r2SCAN+rVV10 gives the (101) surface of AgBiP2S6 (P-1) (ending in AgS2 over Bi, from the bulk band edges) a VBM depth below vacuum of 6.0 eV. r2SCAN with HSE06 band edges predicts that a Si(Ga) center in monoclinic calcium gallate (Wyckoff position 4e (0.29, 0.61, 0.62), at the chemical potential limit most favorable to the defect) has an E_f(q = +1, EF = E_VBM) of -3.22 eV, an E_f(q = 0, EF = E_VBM) of 1.61 eV and an E_f(q = -1, EF = E_VBM) of 7.15 eV. r2SCAN meta-GGA predicts that a (010)-oriented surface of Pd2Se (No. 15) (outermost layer Se, subsurface 2 Pd) has a surface energy of 0.8 J/m^2. r2SCAN+rVV10 gives BiS2Sc (No. 15) a theoretical Eg (with SOC) of 0.00 eV. r2SCAN with HSE06 band edges gives a N(i) center in zinc-blende GeSi a free-to-bound emission linewidth at 300 K (hole capture in charge state -1) of 0.25 eV. r2SCAN meta-GGA predicts that a (10-11)-oriented surface of CoNb3S6 (No. 182) (outermost layer S, subsurface S, Nb, S, S, Nb, S, S, Nb, S and Co) has a work function φ of 5.4 eV. r2SCAN meta-GGA predicts that the (001) surface of AlF3 (Cmcm) (ending in half a plane of F over F and Al, from the bulk band edges) has a VBM depth below vacuum of 12.1 eV. r2SCAN+rVV10 with HSE06 band edges predicts that a V(Bi) center in BiIn3S4 (No. 9) (in the growth regime where the defect forms most readily) (remark: further charges may be stable) has an E_f(q = +1, EF = E_VBM) of -0.23 eV, an E_f(q = -1, EF = E_VBM) of 1.75 eV and an E_f(q = -2, EF = E_VBM) of 3.62 eV. DD-RSH-CAM predicts that a V(O) center in CoO6Sr2Ta (No. 225) (remark: further charges may be stable) has a (2+/+) double donor level above the valence band of 1.90 eV, a (2+/+) double donor level below the conduction band of 3.78 eV, a (+/0) donor level above the valence band of 4.85 eV and a donor ionization energy (+/0) of 0.83 eV. r2SCAN with HSE06 band edges gives a N(Se) center in SSe3Zn4 (No. 160) (3a site, fractional coordinates 0, 0, 0.56, growth limit where the defect forms most readily) an E_f(q = 0, EF = E_VBM) of 2.65 eV and an E_f(q = -1, EF = E_VBM) of 2.76 eV. r2SCAN meta-GGA gives a (001)-oriented surface of CuF2O3W (No. 11) (outermost layer half a layer of Cu, subsurface 2 F) a sphere-integrated magnetic moment of the topmost copper atoms of 0.70 μB. r2SCAN meta-GGA gives the (210) surface of rock-salt CaS (Fm-3m) (ending in CaS over CaS) a surface energy of 0.8 J/m^2. r2SCAN meta-GGA predicts that a (101)-oriented surface of Au2Ti (No. 139) (outermost layer Ti, subsurface Au) has a work function φ of 3.5 eV. r2SCAN meta-GGA gives a (010)-oriented surface of C5Nb5Ti (No. 12) (outermost layer C5Nb5Ti, subsurface C5Nb5Ti) an out-of-plane displacement of outer titanium atoms (positive away from the slab centre) of -0.15 Å and an out-of-plane displacement of outer niobium atoms (positive away from the slab centre) of -0.13 Å. r2SCAN+rVV10 gives a (001)-oriented surface of C10H8N14Zn (No. 2) (outermost layer H, subsurface N, from the bulk band edges) a VBM depth below vacuum of 5.4 eV. r2SCAN+rVV10 gives a neutral W vacancy in ZnWO4 (C2/c) (W-rich) a change in net magnetic moment of 0.0 μB. r2SCAN+rVV10 with HSE06 band edges predicts that Se vacancy in SbSe2 (C2/m) (site 4i at 0.39 0 0.93, in the growth that favours it most) (remark: further charges may be stable) has an E_f(q = 0, EF = E_VBM) of 0.72 eV and an E_f(q = -2, EF = E_VBM) of 2.79 eV. DD-RSH-CAM predicts that a Zr(Sc) center in ScSe3Y (No. 12) (site 2a: 0 0 0) has a (+/0) donor level above the valence band of 1.59 eV and a donor ionization energy (+/0) of 0.12 eV. r2SCAN meta-GGA predicts that a (10-10)-oriented surface of AgMgY (No. 189) (outermost layer Y, subsurface Ag) has a work function φ of 3.2 eV. r2SCAN with HSE06 band edges gives a V(As) center in As2CaZn2 (No. 164) (in the growth regime where the defect forms most readily) a ΔHf (EF = E_VBM + Eg/2) of 2.18 eV. r2SCAN meta-GGA gives a (10-10)-oriented surface of C2GaTa3 (No. 194) (outermost layer 0.5 Ga (out of TaGa), subsurface Ta (out of TaC), C (out of TaC), TaGa0.5 (out of TaGa) and TaC) a surface energy of 2.1 J/m^2. r2SCAN meta-GGA predicts that a random alloy of Ni0.75Ag2.25Pt (No. 221) has a ΔHf of 0.1 eV per atom. r2SCAN meta-GGA gives a (0001)-oriented surface of Ni3Yb (No. 166) (outermost layer Ni, subsurface Yb) a work function φ of 3.5 eV. r2SCAN with HSE06 band edges predicts that an In(Si) center in beta-silicon triboride (8h site at (0, 0.15, 0.0)) has a no. of unpaired electrons for defect charge +1 of 0.00, a no. of unpaired electrons for defect charge 0 of 1 and a no. of unpaired electrons for defect charge -1 of 0.00. r2SCAN+rVV10 with HSE06 band edges gives a F(Te) center in AgCaSbTe3 (No. 11) (Wyckoff position 2e (0.58, 0.25, 0.34), at the chemical potential limit most favorable to the defect) a ΔHf (EF = E_VBM + Eg/2) of 1.57 eV. r2SCAN meta-GGA predicts that a (10-11)-oriented surface of Ca3S8ScY3 (No. 166) (outermost layer half a layer of CaY2, subsurface 4 S) has a work function φ of 2.7 eV. HSE06 hybrid DFT gives the (210) surface of InGa3As4 (P-43m) (ending in As over 2 Ga, from the bulk band edges) an EA of 4.0 eV. r2SCAN with HSE06 band edges gives an O(i) center in rock-salt calcium oxide (No. 225) a no. of unpaired electrons for defect charge +1 of 1, a no. of unpaired electrons for defect charge 0 of 0.00 and a no. of unpaired electrons for defect charge -2 of 0.00. HSE06 hybrid DFT gives the Si(Hf)–Ta(Hf) center in monoclinic hafnium oxide (No. 14) a (2+/+) double donor level above the valence band of 0.42 eV, a (2+/+) double donor level below the conduction band of 5.26 eV, a (+/0) donor level above the valence band of 4.66 eV, a donor ionization energy (+/0) of 1.02 eV, an acceptor ionization energy (0/−) of 4.77 eV and a (0/−) acceptor level below the conduction band of 0.91 eV. HSE06 hybrid DFT gives a (001)-oriented surface of Gd3La5O12 (No. 1) (outermost layer La3GdO6, subsurface LaO2 and O, from the bulk band edges) a VBM depth below vacuum of 5.1 eV. r2SCAN meta-GGA predicts that a (001)-oriented surface of Nb3Ru4Ta (No. 123) (outermost layer half a layer of Nb, subsurface Ru) has a work function φ of 2.8 eV. r2SCAN meta-GGA gives a (001)-oriented surface of AlBaMgZn2 (No. 119) (outermost layer Ba, subsurface Zn and, on the other side, outermost layer Zn, subsurface MgAl) an averaged surface energy E_surf of 0.84 J/m^2 and a mean direction-averaged surface stress (tensile positive) of 0.4 N/m.